| Formula | Case | Functional | Remark | Result |
|---|---|---|---|---|
| OH-covered wurtzite CoO(0001) (5.7 bridging OH/nm²) as a model for the native oxide on Co | reaction Ru(dmbd)(CO)3 → C9H9O3Ru* + H* (by C-H scission; Ru(dmbd)(CO)3 = tricarbonyl(2,3-dimethylbutadiene)ruthenium), 1.40 nm² cell | r2SCAN+rVV10 | this method missed its lab check on barriers; a lower path may exist | E_a from the adsorbed state 1.04 eV; energy of the transition state with respect to the separated reactants 0.26 eV |
| Si(001)-(2×1), otherwise clean, 1 subsurface Ge atom under the site | reaction H* + H* → H2(g) (recombinative desorption) at neighbouring atoms of two dimers in one row (Si-H and Si-H), 2.36 nm² cell | HSE06-D3(BJ)//r2SCAN+rVV10 | r2SCAN+rVV10 missed its lab check on barriers; a bare dimer is flat rather than buckled in some state | activation energy 2.21 eV; activation energy of the reverse reaction starting from the adsorbed products 0.10 eV |
| clean (100)-oriented TiN surface | reaction Hf(OiPr)4 → Hf(OiPr)3* + OiPr* (Hf(OiPr)4 = tetraisopropoxohafnium), 1.78 nm² cell | r2SCAN+rVV10 | this method missed its lab check on barriers | E_a from the adsorbed state 1.99 eV; energy of the transition state with respect to the separated reactants -2.10 eV |
| a-Al2O3 slab with 7.2 surface OH per nm² | reaction butanal → C4H7O* + H* (as an enolate), 1.11 nm² cell | ωB97M-V//r2SCAN+rVV10 | r2SCAN+rVV10 missed its lab check on barriers; includes a surface proton's move; one patch of a glass that a learned potential made; the slab has a lower form | E_a from the adsorbed state 1.17 eV |
| α-quartz SiO2(0001) with 9.7 OH per nm², all in geminal Si(OH)2 pairs | etch step (*O)2SiF2 + H2O(g) → (*O)SiF2(OH) + *OH (H2O breaking the Si-O back bond), 1.44 nm² cell | RPBE//r2SCAN+rVV10 | r2SCAN+rVV10 missed its lab check on barriers | intrinsic activation energy (relative to the adsorbed reactant) 1.70 eV; E_TS − E_separated reactants 1.34 eV; reverse barrier 1.10 eV |
| one-OH-one-H-per-dimer Si(100)-(2×1) with all OH on the same side of the row | etch step (*Si)2(*SiH)Si(OH) + HF(g) → (*Si)2SiF(OH) + *SiH2 (HF breaking the Si-Si dimer bond), 1.18 nm² cell | RPBE//r2SCAN+rVV10 | r2SCAN+rVV10 missed its lab check on barriers; a higher saddle may lie on the way; a lower path may exist | intrinsic activation energy (relative to the adsorbed reactant) 1.92 eV; E_TS − E_separated reactants 1.48 eV; reverse barrier 2.32 eV |
| hydrogenated amorphous silicon, with 10% H (modelled as H12Si108) | reaction Si-H + HF → Si-F + H2 of one molecule with one Si-H bond, at one 1.5 Å bond picked as typical, with the attacked Si bonded to H at 1.50, Si at 2.30, Si at 2.30 and Si at 2.36 Å, and the leaving H to 1 Si | rev-vdW-DF2 on r2SCAN+rVV10 geometries | barely checked against measurements; a learned potential made the glass; probably about 0.2 eV too low, to judge by coupled cluster on molecules | activation energy E_a from the lowest-energy pre-reaction state at the bond 1.51 eV |
| β-ZrF4(100) with one added ZrF4 unit | ligand transfer F* + SiHCl(CH3)2 → Cl* + SiHF(CH3)2, which hands Cl to the added Zr atom (originally bonded to 6 F), 1.54 nm² cell | RPBE//r2SCAN+rVV10 | r2SCAN+rVV10 missed its lab check on barriers; a lower path may exist | intrinsic activation energy (relative to the adsorbed reactant) 0.76 eV; E_TS − E_separated reactants 0.83 eV; E_a,rev (from the adsorbed products) 0.90 eV; overall energy barrier, desorption included (largest energy rise from any state to any later state) 0.83 eV |
| otherwise clean In0.25Ga0.75N(10-10) | reaction H* + H* → H2(g) (recombinative desorption) at two bonded surface atoms (Ga-H and N-H), 1.39 nm² cell | r2SCAN+rVV10 | this method missed its lab check on barriers; one random arrangement of the alloy | activation energy 2.40 eV; activation energy of the reverse reaction starting from the adsorbed products 0.67 eV |
| H-terminated Si(001)-(2×1) except at the reaction site | reaction B2H6(g) → BH3* + BH3(g) (dissociative adsorption; one BH3 stays on the Si atom) at the two atoms of one dimer (bare Si and bare P), 2.36 nm² cell | r2SCAN+rVV10 | this method missed its lab check on barriers; a lower path may exist; no saddle was found | activation barrier from the adsorbed state 1.36 eV; overall activation energy, largest rise from any state to a later one, with desorption included 1.36 eV |
| a-TiO2 slab with 4.1 surface OH per nm² | reaction HfCp2Me2 → Hf(C5H5)2Me* + Me* (HfCp2Me2 = bis(cyclopentadienyl)dimethylhafnium), 1.46 nm² cell | HSE06-D3(BJ)//r2SCAN+rVV10 | r2SCAN+rVV10 missed its lab check on barriers; a lower path may exist; one patch of a glass that a learned potential made | E_a from the adsorbed state 0.69 eV; energy of the transition state with respect to the separated reactants -0.68 eV |
| bare Cu(111) | reaction SiMe2(nOct)(NMe2) → SiMe2(nOct)* + NMe2* (SiMe2(nOct)(NMe2) = (dimethylamino)dimethyl(octyl)silane), 1.48 nm² cell | r2SCAN+rVV10 | this method missed its lab check on barriers; crowded by its periodic images | E_a from the adsorbed state 1.87 eV; energy of the transition state with respect to the separated reactants 0.05 eV |
| Ge(111), with one Cl on each top Ge atom | etch step H(g) → H (on its neighbour Ge), with none of the surface's bonds parted (the first reaction of H• near the Ge-Ge back bond of (*Ge)3GeCl), 1.25 nm² cell | HSE06-D3(BJ)//r2SCAN+rVV10 with a ωB97M-V cluster correction | r2SCAN+rVV10 missed its lab check on barriers; a lower path may exist; another bond may react more easily; semilocal DFT tends to lower or remove radicals' barriers; the saddle may be that of another motion | intrinsic activation energy (relative to the adsorbed reactant) 0.21 eV; E_TS − E_separated reactants 0.21 eV; maximum energy climb along the reaction path, from any state to a later one 0.21 eV |
| hydroxylated HfO2 (monoclinic) (-111), 2.3 terminal + 2.3 bridging OH/nm^2 | reaction O-H* + Ti(OiPr)4 → O-Ti(OiPr)3* + iPrOH (first ligand exchange), 1.31 nm² cell | ωB97M-V//r2SCAN+rVV10 | r2SCAN+rVV10 missed its lab check on barriers | activation barrier from the adsorbed state 0.81 eV; E_TS − E(separated reactants) -2.72 eV; activation energy of the reverse reaction starting from the adsorbed products 0.22 eV |
| otherwise H-covered Si(001)-2×1, with one Sb atom in the nearest like top site that isn't bonded to the site | reaction SiHCl3(g) → SiHCl2* + Cl* (dissociative adsorption) at the two atoms of one dimer (bare Si and bare Si), no H on Sb, 2.36 nm² cell | rev-vdW-DF2//r2SCAN+rVV10 | r2SCAN+rVV10 missed its lab check on barriers | activation barrier from the adsorbed state 0.20 eV; E_TS − E(separated reactants) -0.21 eV; reverse barrier 2.09 eV; overall barrier height, largest energy difference between any state and a later, higher one 0.20 eV |
| Ta2O5 in the amorphous state | reaction Ta-O + HF → Ta-F + H-O of one molecule with one Ta-O bond, at one 2.06 Å bond picked for a low transition state, with the attacked Ta bonded to 5 O, and the leaving O to 2 Ta at an angle of 139° to the bond | r2SCAN on r2SCAN+rVV10 geometries | barely checked against measurements; a learned potential made the glass; other bonds change too; probably about 0.2 eV too low, to judge by coupled cluster on molecules; the search is unsure in glasses with a metal; includes the molecule's move from another atom, where it may react more easily; next to no barrier is left with zero-point energy; the attacked bond doesn't fully break | activation energy E_a from the lowest-energy pre-reaction state at the bond 0.02 eV |
| H-passivated GaN(0001), except at the reaction site | reaction CH3* + H* → CH4(g) (recombinative desorption) at two neighbouring top atoms (B-CH3 and Ga-H), H on three top atoms in four, 1.05 nm² cell | r2SCAN+rVV10 | this method missed its lab check on barriers | E_a (relative to an intermediate) 2.39 eV; reverse reaction barrier measured from an intermediate 2.60 eV |
| a-Si3N4 with 4.3 NH2/nm² and 4.3 NH/nm² | reaction N-H* + Ge2H6 → N-GeH3* + GeH4, 1.16 nm² cell | HSE06-D3(BJ)//r2SCAN+rVV10 | r2SCAN+rVV10 missed its lab check on barriers; its edge-sharing tetrahedra may be unusually reactive; one patch of a glass that a learned potential made; the slab has a lower form | E_a from the adsorbed state 1.47 eV; energy of the transition state with respect to the separated reactants 0.81 eV |
| hydroxylated wurtzite ZnO(0001), with 5.6 bridging OH per nm² | reaction O-ZnEt* → O-ZnH* + CH2=CH2 (β-hydride elimination; following O-H* + ZnEt2 → O-ZnEt* + C2H6; the grafted Zn is bonded to one O and one OH of the surface), 1.08 nm² cell | rev-vdW-DF2//r2SCAN+rVV10 | not checked against measurements; the polar slab has an unscreened field | activation energy 1.70 eV; activation energy of the reverse reaction starting from the adsorbed products 0.64 eV |
| Ru(0001) at a terrace loading of 4.0 F/nm² | etch step *RuO2F + *F → RuO2F2(g) (the Ru is an adatom, and takes F from the terrace), 1.01 nm² cell | r2SCAN+rVV10 | not checked against measurements; a higher saddle may lie on the way; a structure isn't fully relaxed; the path was followed in a higher electronic state | activation energy 0.78 eV; E_a,rev (from the adsorbed products) 0.30 eV |
| H-covered 4H-SiC(0001) | reaction SiCl2(g) + H* → SiHCl2* (insertion in a surface bond) at a surface Si atom, 0.98 nm² cell | ωB97M-V//r2SCAN+rVV10 with a CCSD(T) cluster correction | not checked against measurements | activation barrier from the adsorbed state 0.83 eV; E_TS − E(separated reactants) 0.56 eV; reverse barrier 1.83 eV; overall barrier height, largest energy difference between any state and a later, higher one 0.83 eV |
| Mo (110), bare | reaction SiMe3(NEt2) → SiMe3* + NEt2* (SiMe3(NEt2) = (diethylamino)trimethylsilane), 1.12 nm² cell | rev-vdW-DF2//r2SCAN+rVV10 | r2SCAN+rVV10 missed its lab check on barriers | E_a from the adsorbed state 0.59 eV; energy of the transition state with respect to the separated reactants -0.36 eV |
| Co(0001) at a terrace loading of 1.2 I/nm² | etch step *CoI + *I → CoI2(g) (the Co is an adatom, and takes I from the terrace), 0.84 nm² cell | RPBE//r2SCAN+rVV10 | not checked against measurements | activation energy 0.06 eV; E_a,rev (from the adsorbed products) 0.04 eV |
| amorphous ZrSiO4 | reaction Si-O + H2O → Si-OH + H-O of one molecule with one Si-O bond, mean over 3 typical bonds | r2SCAN+rVV10 | barely checked against measurements; a learned potential made the glass; probably about 0.2 eV too low, to judge by coupled cluster on molecules; the search is unsure in glasses with a metal; at some sites the attacked bond doesn't fully break; includes the molecule's move from another atom, where it may react more easily; at some sites a higher saddle may lie on the way; at some sites the H passes by way of another atom | activation energy E_a from the lowest-energy pre-reaction state at the bond 2.16 eV |
| porous organosilicate glass (SiCOH) with two methyl groups to three Si (modelled as Si27C18O45H54) | reaction Si-CH3 + H2O → Si-OH + CH4 of one molecule with one Si-CH3 bond, at one 1.84 Å bond picked for a low transition state, with the attacked Si bonded to 3 O and 1 C, and the leaving C to 3 H and 1 Si at angles of 110°, 111° and 111° to the bond | PBE0-D3(BJ) on r2SCAN+rVV10 geometries | barely checked against measurements; the glass is a bond-switching model; probably about 0.2 eV too low, to judge by coupled cluster on molecules | activation energy E_a from the lowest-energy pre-reaction state at the bond 2.00 eV |
| amorphous WO3 with an OH density of 4.1 nm⁻², as a model of native W oxide | reaction BuSH → SBu* + H* (by S-H scission; BuSH = butanethiol), 1.46 nm² cell | HSE06-D3(BJ)//r2SCAN+rVV10 | r2SCAN+rVV10 missed its lab check on barriers; one patch of a glass that a learned potential made | E_a from the adsorbed state 1.31 eV; energy of the transition state with respect to the separated reactants 0.30 eV |
| AlN(10-10) with NH2 on every surface Al and H on every surface N, one per atom | reaction N-AlEt2* + NH3 → N-AlEt(NH2)* + C2H6 (co-reactant's ligand exchange; following N-H* + AlEt3 → N-AlEt2* + C2H6; the grafted Al is bonded to one N and one NH2 of the surface), 0.93 nm² cell | RPBE//r2SCAN+rVV10 | r2SCAN+rVV10 missed its lab check on barriers; a higher saddle may lie on the way | activation barrier from the adsorbed state 1.07 eV; E_TS − E(separated reactants) 1.08 eV; activation energy of the reverse reaction starting from the adsorbed products 2.12 eV |
| PSG with a 1:8 P:Si atomic ratio (modeled as Si32P4O74) | reaction Si-O + HF → Si-F + H-O of one molecule with one Si-O bond, at the bond with the lowest transition state found | PBE0-D3(BJ) on r2SCAN+rVV10 geometries | barely checked against measurements; the glass is a bond-switching model; probably about 0.2 eV too low, to judge by coupled cluster on molecules; the molecule may have easier ways to react | activation energy E_a from the lowest-energy pre-reaction state at the bond 0.96 eV |
| a-SiC:H with 42 at.% H (modeled as Si40C44H60) | reaction Si-Si + HCl → Si-Cl + H-Si of one molecule with one Si-Si bond, at the bond with the lowest transition state found | r2SCAN on r2SCAN+rVV10 geometries | barely checked against measurements; the glass is a bond-switching model; probably about 0.2 eV too low, to judge by coupled cluster on molecules | activation energy E_a from the lowest-energy pre-reaction state at the bond 0.59 eV |
| H-precovered Si(001)-(2×1), reaction site excepted, with one Ga atom as the nearest non-bonded top-layer neighbour of like type | reaction SiHCl3(g) → SiHCl2* + Cl* (dissociative adsorption) at the two atoms of one dimer (bare Si and bare Si), no H on Ga, 2.36 nm² cell | rev-vdW-DF2//r2SCAN+rVV10 | r2SCAN+rVV10 missed its lab check on barriers | activation barrier from the adsorbed state 0.23 eV; E_TS − E(separated reactants) -0.23 eV; reverse barrier 2.06 eV; overall barrier height, largest energy difference between any state and a later, higher one 0.23 eV |
| Cu native-oxide surrogate, Cu2O(100) with 5.6 bridging OH per square nanometer | reaction MoOF4 → MoOF3* + F*, 1.43 nm² cell | optB88-vdW//r2SCAN+rVV10 | r2SCAN+rVV10 missed its lab check on barriers; a lower path may exist; an electron probably moves on adsorption | E_a from the adsorbed state 1.12 eV |
| silicon-rich hydrogenated amorphous silicon nitride (SiN:H) with 13% H (modelled as Si52N56H16) | reaction Si-N + H2 → Si-H + H-N of one molecule with one Si-N bond, at the bond with the lowest transition state found | PBE0-D3(BJ) on r2SCAN+rVV10 geometries | barely checked against measurements; the glass is a bond-switching model; probably about 0.2 eV too low, to judge by coupled cluster on molecules | activation energy E_a from the lowest-energy pre-reaction state at the bond 1.23 eV |